First-principles data

| formula | space group | case | functional | remark | static permittivity | measured |
|---|---|---|---|---|---|---|
| fluorite-type strontium dichloride | - | +0.75% [110]/[001] shear strain | DFT-PBE | - | 8.4 | unstrained SrCl2 (Fm-3m): static permittivity 9.19 (298 K) |
| ZrS2 | Pca21 | -0.75% uniaxial strain along [100] | DFT-PBEsol | doubtful | 25.1 | unstrained ZrS2 (P-3m1): static permittivity 34.5 (in the basal plane, infrared reflectivity) |
| CsKCdSe2 | P-4m2, #115 | - | DFT-PBEsol | doubtful | 10.6 | - |
| GeSi5N8 | I-4, #82 | - | DFT-PBEsol | - | 9.8 | - |